Simulation summary

crystal; case; functional; remark; result
gallium zinc oxide (amorphous, 1 Ga per 2 Zn); "O atom (neighbours Ga at 1.84 Å (which has 3 O), Zn at 1.88 Å (4 O), Zn at 1.88 Å (4 O); 3.22 Å from the defect) at an O vacancy holding one H (charge 0; as H on metal; the missing O was bonded to 3 Ga; nearest metals Ga at 1.7 Å, Ga at 1.9 Å, Ga at 2.1 Å, Zn at 2.6 Å and Zn at 3.4 Å)"; HSE06 on r2SCAN geometries; "a learned potential made the glass; it may ionize in a larger cell; this form is never the stable one in HSE06"; "net s spin on the atom (in its PAW sphere) 0.006 electrons; net p spin on the atom (in its PAW sphere) 0.054 electrons"
polar orthorhombic (Pca21) HfO2 with Y on 6.25% of the cation sites and Ta on 6.25% of the cation sites; stress-free, one quasi-random Hf28Y2Ta2O64 cell; HSE06; -; "mean static permittivity (at fixed strain) 21.5; static permittivity along the long axis a (at fixed strain) 18.9; static permittivity along b (at fixed strain) 23.5; static permittivity along the polar axis c (at fixed strain) 22.1"
reaction AlCpCl* → Al(Cp)* + Cl* on Al-terminated γ-TiAl(110); -; RPBE//rev-vdW-DF2; -; activation barrier from the adsorbed reactant 0.26 eV
wurtzite AlN with Lu on 33.3% of the cation sites; (0001) film at -3% biaxial strain, one quasi-random Al32Lu16N48 cell, lowest unconstrained path found for polarization reversal in 48 formula units; HSE06 on r2SCAN+rVV10 geometries; -; calculated band gap (at the transition state) 3.91 eV
0°-aligned WS2/WS2 bilayer (bottom layer AbA, top layer BcB); P⊥ = 8 GPa, sites bottom → top, anions uppercase; r2SCAN+rVV10; not checked against measurements; "valence band maximum relative to the vacuum above (at Γ) -5.173 eV; share of the valence band maximum on layer 1 from the bottom 44 %; share of the valence band maximum on layer 2 from the bottom 56 %; conduction band minimum relative to the vacuum above (at K) -4.220 eV; share of the conduction band minimum on layer 1 from the bottom 100 %; share of the conduction band minimum on layer 2 from the bottom 0.00 %"
CO2 on O-precovered Ru(0001) (5.9 O/nm²); 1.02 nm² of surface per periodic cell; rev-vdW-DF2; "this method missed its lab check on clean surfaces; it binds differently on the clean surface"; change in adsorption energy from the clean surface (positive if weaker) 0.18 eV
α-cristobalite SiO2(101) with 4.9 single Si-OH groups per nm²; reaction OH* + CF3COOH → O2CCF3* + H2O (surface group's replacement), cell cross-section 1.63 nm² parallel to the surface; ωB97M-V//r2SCAN+rVV10; "not checked against measurements; a higher saddle may lie on the way; the saddle covers only a later part of the step"; "activation barrier (from the adsorbed state) 1.02 eV; transition-state energy (relative to the separated reactants) 0.17 eV; reverse barrier (from the adsorbed products) 0.63 eV"
RuO3 adsorbate on RuAl(100), Al-terminated; -; r2SCAN+rVV10//rev-vdW-DF2; the same calculation in rev-vdW-DF2 missed its lab check; "adsorption energy (negative if bound) -6.90 eV; formation energy (against Ru(s), H2O(g) and H2(g)) -0.19 eV"
Ni substituting for Si at the coincidence interface of Pnma NiSi(010) with Ta-terminated WC-type TaN(0001); antisite coverage of 1 per 1.42 nm², lattice matching 5:19 (surface cells), θ = 7.4°, ε(TaN) = 3.5%, -3%; PBEsol; "the same calculation in r2SCAN missed its lab check; an idealized interface, with no sites tried inside the TaN; the conductor would break within itself first"; Rice-Wang change in the work of separation per antisite atom (negative if embrittling) (antisite atom on the TaN fracture surface) 0.96 eV
6-atom Ir cluster on TiN(111), with a full layer of O in the places of the next N, and H on one O in three; before reaction with the surface; PBEsol; "the same calculation in r2SCAN+rVV10 missed its lab check; a larger cell may hold a lower, longer shape; rests on an intact structure that is metastable against reacting with the surface; an idealized termination; the flat form isn't level"; energy of the heaped or upright form less the flat-lying form -2.73 eV
scission of surface-bound CHNH2 into surface-bound NH2 and CH on the Al/Co termination of CoAl(110); -; rev-vdW-DF2; this method missed its lab check; activation barrier from the adsorbed reactant 0.55 eV
InGaZnO4 in the amorphous state; "O atom (bonded to 1 In, 2 Ga and 1 Zn; 3.54 Å from the defect) at interstitial H (charge +1; as a hydroxyl; nearest metals Ga at 2.3 Å, Ga at 2.4 Å, Zn at 2.6 Å, Zn at 2.6 Å and Ga at 2.9 Å)"; HSE06 on r2SCAN geometries; "such values missed their lab check; a learned potential made the glass"; quadrupole coupling C_Q of ¹⁷O -3.58 MHz
intermediate of the gas-phase silylation Rh(hfac)(CO)2 + Si2H6 → Rh(SiH3)(CO)2 + SiH3OC(CF3)(CHC(CF3)(O)); "singlet, whose only reacting bonds are the old Rh-O and the new Rh-Si; hfac: hexafluoroacetylacetonate"; ωB97X-D3(BJ); -; "entropy at 298 K and 1 bar relative to the separated reactants -153.0 J/(mol K); Rh-Si distance (additional bond between the two reactants) 2.35 Å; Rh-Si Mayer bond order (additional bond between the two reactants) 0.87; total Hirshfeld charge on the first reactant's atoms 0.10 e"
Rh at an Ni site in a-Ni50Ta50; average over sites; r2SCAN; a learned potential made the glass; "Bader charge of Rh -1.20 e; Bader volume of Rh 17.3 Å³; magnetic moment of Rh 0.0 μB; distance from Rh to its nearest atom 2.46 Å"
second transition state in the aqueous cleavage of the Si-O bond of SiF3-OSiH3 (a cluster model of SiO2) by HF2⁻ with NH4⁺; "3 further explicit waters, etchant at 1 mol/L, its parts already together, associative path; at this point: Si-F forms and 3 H transfers"; B3LYP-D4/C-PCM; -; "Si-O distance (bond to the leaving group) 1.691 Å; magnitude of the imaginary frequency 67 cm-1; Si-F distance (forming bond) 2.535 Å; angle between the forming bond and the bond to the leaving group 80 degrees"
a (111) superlattice of perovskite SrTiO3 and SrSnO3; 2 and 2 cation planes in turn, stress-free, space group Pc, pseudocubic axes a ≤ b ≤ c, single domain at 0 K and fixed strain; LDA; "the same calculation in r2SCAN+rVV10 missed its lab check; omits the quantum motion that keeps real SrTiO3 non-polar"; "permittivity between fields of ±1 MV/cm (normal to the layers) 31.7; polarization induced by 1 MV/cm (normal to the layers, in the stiffer sense) 2.69 μC/cm²; energy density stored at 1 MV/cm (normal to the layers, in the stiffer sense) 1.34 J/cm³; polarization induced by 1 MV/cm (normal to the layers, in the softer sense) 2.75 μC/cm²; energy density stored at 1 MV/cm (normal to the layers, in the softer sense) 1.39 J/cm³"